Calculated properties

α-cristobalite SiO2(101) with a single-silanol density of 4.9 nm⁻², band of the twist of CH2 bonded to two C (mixed with the wag of CH2 bonded to C and Si; one mode per cell) at the reacting site after the step O-H* + Si(nPr)(OMe)3 → O-Si(nPr)(OMe)2* + MeOH, 1.6 nm² cell | r²SCAN+rVV10 (remark: such values missed their lab check in r2SCAN+rVV10; the product may have lower forms) | wave number (harmonic) 1321 cm-1
4H-silicon carbide, C–C complex (C(i)–C(Si)), 4H polytype, charge +1, Cs symmetry, local vibrational mode: the highest of 7, shared by the defect's C and C | HSE06 at r²SCAN's lattice | wave number within the harmonic approximation 1443 cm-1
otherwise H-terminated Si(110), band of the Ge-Si stretch of SiH bonded to two Cl and Ge (mixed with the skeletal bend at SiH bonded to two Cl and Ge; one mode per cell) at the reacting site after the step SiH2Cl2(g) → SiHCl2* + H* (at two bonded surface atoms (bare Ge and bare Ge)), 1.3 nm² cell | r²SCAN+rVV10 (remark: the product may have lower forms) | wave number (harmonic) 331 cm-1 | ν̃_harm with H replaced by ²H 319 cm-1
β-Si3N4(0001) surface terminated with 6.0 NH2 and 6.0 NH per nm², band of the antisymmetric C-H stretch of CH3 bonded to N (the lower in wavenumber of 2 such; one mode per cell) at the reacting site after the step N-H* + SiMe2(NMe2)2 → N-SiMe(NMe2)2* + CH4, 1.5 nm² cell | r²SCAN+rVV10 (remark: such values missed their lab check in r2SCAN+rVV10; the product may have lower forms) | wave number (harmonic) 2992 cm-1 | 0→1 transition wavenumber (Morse oscillator estimate) 2854 cm-1 | ν̃_harm with H replaced by ²H 2212 cm-1
hydroxylated monoclinic HfO2(-111) slab carrying 2.3 bridging and 2.3 terminal OH groups per square nanometer, band of the O-H stretch of OH bonded to Hf (one mode per cell) at the reacting site before the step O-H* + WF6 → O-WF5* + HF, 1.3 nm² cell | DFT (PBEsol) (remark: such values missed their lab check in r2SCAN+rVV10) | wave number (harmonic) 3704 cm-1
amorphous Al2O3 surface model (OH coverage = 7.2 nm⁻²), band of the antisymmetric Si-C stretch of CH3 bonded to Si (mixed with the rock of CH3 bonded to Si; 2 modes per cell) at the reacting site after the step O-H* + SiMe3(NMe2) → O-SiMe3* + HNMe2, 1.1 nm² cell | DFT (PBEsol) (remark: such values missed their lab check in r2SCAN+rVV10; one small patch, and a learned potential made the glass; the product may have lower forms) | harmonic band position averaged over modes with intensities as weights 657 cm-1
diamond-cubic germanium [Fd-3m, cubic], H–Sb complex (H(i)–Sb(Ge)), at the measured lattice, charge 0, C3v symmetry, local vibrational mode: the 2nd highest of 2, a bend or wag of H across its bond to Ge, 2-fold degenerate | DFT (r2SCAN) (remark: the cell may be too small) | wave number within the harmonic approximation 756 cm-1 | harmonic vibrational frequency (64-site supercell, single k-point) 771 cm-1 | harmonic frequency with the defect's H replaced by D 536 cm-1